Calculated properties

triclinic AlCaAgTe$_{3}$ (space group No. 1)
functional: optB86b-vdW
remark: doubtful: it includes the strain energy of another functional's geometry
formation energy: -0.69 eV per atom

monoclinic SnSrSe$_{2}$ (space group No. 8)
functional: LDA
remark: doubtful: it includes the strain energy of another functional's geometry
formation energy: -1.25 eV per atom